Within WC, ordered Cs2.5K0.5As in No. 187 is found to have a mean density of states in a window of roughly ±0.2 eV centred on E_F of 0.315 states/eV per atom.
ordered Ag2Te0.5Se2.5 in No. 87 was studied in BEEF-vdW, where its mean density of states in a window of roughly ±0.2 eV centred on E_F equals 0.569 states/eV per atom.
Within DFT (r2SCAN), La4RhAg2In in R-3m (+2% biaxial strain in the (0001) plane) is found to have a mean density of states in a window of roughly ±0.2 eV centred on E_F of 0.725 states/eV per atom, an energy relative to the unstrained structure of 6.022 meV per atom and a half-trace of the in-plane stress tensor (compression negative) of 1.748 GPa.
Within hybrid DFT (HSE06), Ni2Cu4Al in No. 160 (biaxial ε_∥ = -1.6%, (0001) plane) is found to have a mean density of states in a window of roughly ±0.2 eV centred on E_F of 0.275 states/eV per atom and a maximum site-projected spin moment of 1.076 Bohr magnetons.
Within DFT-PBEsol, Co6PdRu in No. 25 is found to have a mean density of states in a window of roughly ±0.2 eV centred on E_F of 1.124 states/eV per atom, a spin polarisation near the Fermi level of -21.61 % and a maximum site-projected spin moment of 1.657 Bohr magnetons.
Ir2Ni in P-3m1 (+0.75% biaxial strain in the (11-20) plane) was studied in DFT-PBEsol, where its mean density of states in a window of roughly ±0.2 eV centred on E_F equals 1.337 states/eV per atom, its Fermi velocity averaged over the Fermi surface equals 3.818 10⁵ m/s, its energy relative to the unstrained structure equals 2.953 meV per atom and its half-trace of the in-plane stress tensor (compression negative) equals 4.831 GPa.
WCu7 in No. 225 was studied in r²SCAN+rVV10 (remark: doubtful: a missing or small moment may come from starting with too little spin, or none), where its mean density of states in a window of roughly ±0.2 eV centred on E_F equals 0.956 states/eV per atom.
Within DFT-PBEsol, a two-dimensional crystal of CrS2 (remark: not the ground state) is found to have a mean density of states in a window of roughly ±0.2 eV centred on E_F of 0.926 states/eV per atom, a spin polarisation near the Fermi level of 91.53 % and a maximum site-projected spin moment of 2.231 Bohr magnetons.
Ta in No. 227 was studied in DFT (r2SCAN), where its mean density of states in a window of roughly ±0.2 eV centred on E_F equals 1.050 states/eV per atom.
CaLaInSn in No. 38 was studied in AM05, where its mean density of states in a window of roughly ±0.2 eV centred on E_F equals 0.633 states/eV per atom and its Fermi velocity averaged over the Fermi surface equals 3.027 10⁵ m/s.
VPt in No. 129 was studied in MS2, where its mean density of states in a window of roughly ±0.2 eV centred on E_F equals 0.798 states/eV per atom and its Fermi velocity averaged over the Fermi surface equals 3.768 10⁵ m/s.
Sr2FeIr4Ge3 in No. 115 (uniaxial strain ∥ [110]: +1.5%, transverse dimensions constant) was studied in MGGAC, where its mean density of states in a window of roughly ±0.2 eV centred on E_F equals 0.482 states/eV per atom, its spin polarisation near the Fermi level equals -31.44 % and its maximum site-projected spin moment equals 3.269 Bohr magnetons.